## tetragonal Ga1 Mo2 Nb1 (P42/mmc)
r²SCAN results
magnetization M: 0.00 Bohr magnetons per atom